Computed values

Within MACE-MPA-0 (machine-learned potential), the (11-20) surface of Ta3Ru4Al (space group R-3m) (10.9 Å film) is found to have a surface energy per unit area of 2.1 J m-2. Within SOGGA, the (100) face of SrLa5Ag6 (space group Cmmm) (8.0 Å film) (remark: doubtful: it includes the strain energy of another functional's geometry) is found to have a surface energy per unit area of 0.9 J m-2. The (10-10) surface of Mg6MnGa2 (space group P-62m) (13.9 Å film) was studied in hybrid DFT (HSE06) (remark: not the ground state; doubtful: it includes the strain energy of another functional's geometry), where its surface energy per unit area equals 0.7 J m-2. Within PET-OMat-S (machine-learned potential), the (101) surface of Ti3FeIr2 (space group P4/mmm) (14.0 Å film) is found to have a surface energy per unit area of 2.3 J m-2. The (110) face of Cs2LiFeCl6 (space group Fm-3m) (14.1 Å film) was studied in PET-OMat-S (machine-learned potential) (remark: not the ground state), where its surface energy per unit area equals 0.1 J m-2. The (010) face of Nb2AsP (space group Imm2) (10.2 Å film) was studied in rMS-RPBEl (remark: doubtful: it includes the strain energy of another functional's geometry), where its surface energy per unit area equals 2.4 J m-2. The (110) surface of chalcopyrite CuGaSe2 (space group I-42d) (4.0 Å film) was studied in LDA+U (remark: doubtful: it includes the strain energy of another functional's geometry), where its surface energy per unit area equals 0.5 J m-2. The (100) face of BaCu2P2 (space group I4/mmm) (7.9 Å film) was studied in DFT (PBEsol), where its surface energy per unit area equals 0.8 J m-2. The (100) face of ZnAl (space group P4/nmm) (7.0 Å film) was studied in HISS (remark: doubtful: it includes the strain energy of another functional's geometry), where its surface energy per unit area equals 1.0 J m-2. Within DFT (r2SCAN), the (10-10) surface of In3Se (space group R-3m) (6.8 Å film) is found to have a surface energy per unit area of 0.3 J m-2. Within DFT (r2SCAN), the (100) surface of Ga3NPSb (space group Imm2) (5.5 Å film) is found to have a surface energy per unit area of 0.7 J m-2. The (100) face of ScRuPtSn (space group I-4m2) (10.7 Å film) was studied in DFT (r2SCAN), where its surface energy per unit area equals 1.7 J m-2.